With r2SCAN, we obtain for a bismuth atom occupying a niobium lattice site (BiNb) (site 1 of 5) in TaNb₅N₆ (tantalum niobium nitride) (Cm) (1 out of 15) a substitutional energy of 6.8 eV.